1. otherwise Cl-passivated Si(001)-(2 × 1) surface, reaction H2O(g) → OH* + H* (dissociative adsorption) at the two atoms of one dimer (bare Si and bare Si), 2.36 nm² supercell: rev-vdW-DF2//r2SCAN+rVV10 (remark: not checked against measurements) adsorption energy E_ads of the reactant (negative = exothermic) -1.15 eV, energy change on forming the product from the separated reactants -2.64 eV